Simulation summary

Compound & Case & Theory & Remark & Areal density of contacts from the film's Sc to the electrode's Ti [per nm²] & Shortest length of contacts from the film's Sc to the electrode's Ti [Å] & Mean length of contacts from the film's Sc to the electrode's Ti [Å] \\
\hline
wurtzite-type Al$_{0.67}$Sc$_{0.33}$N(0001) capacitor with Ti-terminated TiN(111) electrodes at zero bias & film thickness 6 cation layers, ordered zigzag chains of the minor cation, B1-TiN constrained to the film's in-plane lattice, abrupt junctions, one domain, polarization away from the junction considered & r2SCAN+rVV10 & not checked against measurements; the electrode is strained by up to 5.6% & 14.5 & 2.70 & 3.18 \\
capacitor stack at 0 V (film: wurtzite Al$_{0.67}$Sc$_{0.33}$N (0001), both electrodes: Ti-terminated TiB$_2$ (0001)) & 8 cation planes thick, ordered alloy with zigzag chains of the rarer cation, AlB2-type TiB2 strained to fit the film, abrupt single-domain model, at the interface that the polarization points away from & r2SCAN+rVV10 & not checked against measurements; the electrode is strained by up to 6.8% & 14.5 & 2.69 & 3.19 \\